First-principles data

At the r2SCAN meta-GGA level, Pd2CuAu (space group P4/mmm, #123) shows an Au-site Vzz of 0.40 ×10²¹ V/m², a ηQ(Au) of 0.00, a magnitude of CQ(Au) of 5.34 MHz and a highest-frequency Au NQR line of 2.67 MHz.
According to r2SCAN meta-GGA, Ti2Ru (space group I4/mmm, #139) has an electron count per formula unit in the interstitial region of 0.07.